[PBEsol+D3(BJ)] In₅AlAs₆ [Pm], neutral As self-interstitial (Asᵢ), periodic cell with 24 atoms: computed E_gap (HOMO-LUMO) = 0.000 eV
[SevenNet-0 (machine-learned potential)] Sr₂CuO₃ [Immm], substitutional Se on the O site (SeO) (next to 2 Cu), 1 out of 15: energy of substitution = 3.47 eV
[DFT (r2SCAN)] Cu₃SbS₄ [Pmn2₁], substitutional In on the Cu site (InCu) (site 2 of 2), 1 out of 12: energy of substitution = -0.31 eV
[r²SCAN-L] Y2IrIn [P4/mmm], neutral Y-on-Ir antisite, 32-atom cell, from the pure elements (remark: doubtful: it includes the strain energy of another functional's geometry): ΔEf = 2.89 eV
[hybrid DFT (HSE06)] Ti₃ZnC₂ MAX phase, substitutional Zr on the Ti site (ZrTi) (3-fold site), 1 out of 24: energy of substitution = 0.38 eV
[HSE03] YTaN₂ [Pnma], substitutional Ti on the Y site (TiY), 1 out of 8: DOS within ~0.4 eV of EF = 0.182 states/eV per atom
[DFT (r2SCAN)] K₂NaInP₂ [C2/c], neutral P self-interstitial (Pᵢ), periodic cell with 24 atoms: computed largest Eg near the Fermi energy = 0.260 eV, computed E_gap (HOMO-LUMO) = 0.143 eV
[DFT-PBEsol] ZrTi3Mn2 [P4/mmm]: DOS within ~0.4 eV of EF = 1.194 states/eV per atom, Hill shear modulus = 41.69 GPa, VRH-averaged elastic modulus E = 114.1 GPa, elastic modulus C11 = 273.4 GPa, elastic modulus C12 = 98.09 GPa, elastic modulus C13 = 93.38 GPa
[DFT (r2SCAN)] Ru₅Co [P3̄m1]: DOS within ~0.4 eV of EF = 0.851 states/eV per atom, spin polarisation near the Fermi level = -8.11 %, highest spin magnetic moment among all atomic sites = 1.789 μB
[PBEsol+SOC] V [Im3̄m]: DOS within ~0.4 eV of EF = 1.684 states/eV per atom
[DFT (r2SCAN)] Ni2Cu2AlIn2 [Amm2]: DOS within ~0.4 eV of EF = 0.370 states/eV per atom
[r²SCAN+rVV10] Nb₆PdGa [Pm3̄], neutral C interstitial (Cᵢ), periodic cell with 32 atoms: DOS within ~0.4 eV of EF = 0.992 states/eV per atom
[DFT (r2SCAN)] CoPdSb₂ [P3̄m1], neutral Pd vacancy (VPd), 36-atom cell, chemical potentials of the pure elements: ΔEf = 1.02 eV
[r²SCAN+SOC] Ba2Pd4CuSn3 [P-4m2], Sr substituting for Ba, 1 in 8 (remark: doubtful: it includes the strain energy of another functional's geometry): energy of substitution = -0.07 eV
[hybrid DFT (HSE06)] Au₅Al(101̄0) surface [P6̄2m], film 4.3 angstroms in thickness: computed energy band gap = 0.00 eV
[DFT-PBEsol] YZn₂Al₂ [I4/mmm], neutral Al vacancy (VAl), 25-atom cell, chemical potentials of the pure elements: ΔEf = 1.78 eV